Calculated properties

| Crystal | Space group | System | Theory | Remark | Result |
|---|---|---|---|---|---|
| orthorhombic lithium mercury indium sulfide (LiHg2InS4) | No. 31 | - | r2SCAN | - | volume per atom 24.4 Å³/atom |
| triclinic PtS4F | No. 2 | - | EV93 | - | calculated width of the largest electronic gap close to E_F 1.629 eV; calculated HOMO-LUMO energy gap ΔE_HL 1.629 eV |
| rhombohedral CsAcSSe(11-20) | No. 160 | 8.9-Å-thick slab | sX-LDA | - | calculated minimum direct band gap 2.723 eV |
| trigonal Ni-Ag-Cu-In compound NiAgCu2In2(11-20) | No. 156 | 6.6-Å-thick slab | r2SCAN | doubtful: the cell's symmetry or starting geometry may have kept it from a lower structure | work function Φ 4.37 eV |